Computed values

| Formula | Symmetry | Method | Photon energy at which the direct absorption coefficient reaches 1 μm⁻¹ [eV] | Theoretical excess of the optical onset over the energy gap [eV] | Photon energy at which the direct absorption coefficient reaches 10 μm⁻¹ [eV] | α_dir(589 nm) [per μm] | Limiting efficiency of a 0.5-micrometre-thick solar cell based on the direct absorption spectrum [%] |
|---|---|---|---|---|---|---|---|
| CsMgVCl6 | C2 | r²SCAN+U+rVV10 shifted to the HSE06 gap | 3.10 | 0.09 | 4.60 | 0.00 | 1.2 |
| KRb3Cs2F6 | C2/m | r²SCAN shifted to the HSE06 gap | 7.71 | 0.27 | 8.57 | 0.00 | 0.0 |
| C13H15FN2O3 | P-1 | r²SCAN+rVV10 shifted to the HSE06 gap | 3.50 | 0.04 | 3.74 | 0.00 | 1.2 |
| KSr2F6 | Immm | r²SCAN shifted to the HSE06 gap | 3.05 | 0.24 | 5.30 | 0.00 | 2.7 |
| HfKPS5 | C2/m | r²SCAN+rVV10 shifted to the HSE06 gap | 3.23 | 0.28 | 3.42 | 0.00 | 2.4 |
| KLiICl | P3m1 | r²SCAN+rVV10 shifted to the HSE06 gap | 5.59 | 0.02 | 6.19 | 0.00 | 0.0 |
| NaCr3O8 | C2/m | r²SCAN+U shifted to the HSE06 gap | 3.24 | 0.09 | 3.36 | 0.00 | 2.5 |
| CaMn4O8 | C2/m | r²SCAN+U shifted to the HSE06 gap | 3.20 | 0.61 | 4.39 | 0.00 | 2.1 |
| CsTlSeO3 | P-3m1 | r²SCAN shifted to the HSE06 gap | 3.95 | 0.11 | 4.24 | 0.00 | 0.1 |
| HfCs2Cl5F | I4mm | r²SCAN+rVV10 shifted to the HSE06 gap | 5.68 | 0.13 | 5.95 | 0.00 | 0.0 |
| Pb2TlCsBr6 | R3 | r²SCAN+rVV10 shifted to the HSE06 gap | 2.96 | 0.03 | 3.50 | 0.00 | 4.8 |
| CaBa2O2Cl2 | I4/mmm | r²SCAN shifted to the HSE06 gap | 5.89 | 1.25 | 6.19 | 0.00 | 0.0 |
| ordered Rb2Ge0.5Si0.5O3 | Cm | r²SCAN shifted to the HSE06 gap | 5.83 | 0.70 | 6.61 | 0.00 | 0.0 |
| C16H12N8Zn | C2/c | r²SCAN+rVV10 shifted to the HSE06 gap | 4.90 | 0.04 | 5.66 | 0.00 | 0.0 |
| Sc2O2S | P63/mmc | r²SCAN shifted to the HSE06 gap | 3.81 | 0.63 | 4.11 | 0.00 | 0.2 |
| C22H16N6O10Zn | P-1 | r²SCAN+rVV10 shifted to the HSE06 gap | 3.62 | 0.40 | 4.32 | 0.00 | 1.0 |
| CrMgAgCl6 | P-31c | r²SCAN+U shifted to the HSE06 gap | 3.36 | 0.10 | 3.45 | 0.00 | 1.9 |
| C10H15NO | P21 | r²SCAN+rVV10 shifted to the HSE06 gap | 6.03 | 0.19 | 6.25 | 0.00 | 0.0 |
| Li2CrO3 | C2/c | r²SCAN+U shifted to the HSE06 gap | 3.63 | 0.11 | 4.55 | 0.00 | 0.7 |
| Li3BiO(OH)4·2H2O | P-1 | r²SCAN+rVV10 shifted to the HSE06 gap | 5.65 | 0.12 | 5.82 | 0.00 | 0.0 |
| PaCs4Se4 | I-42m | r²SCAN+rVV10 shifted to the HSE06 gap | 2.80 | 0.23 | 5.12 | 0.00 | 1.5 |
| BaLiNaGeS4 | I-4 | r²SCAN shifted to the HSE06 gap | 4.23 | 0.69 | 4.61 | 0.00 | 0.1 |
| Sr4SCl6 | P42/nmc | r²SCAN+rVV10 shifted to the HSE06 gap | 5.29 | 0.08 | 5.82 | 0.00 | 0.0 |
| NiV2N2H6O6 | Pnma | r²SCAN+U shifted to the HSE06 gap | 3.11 | 0.06 | 4.17 | 0.00 | 2.8 |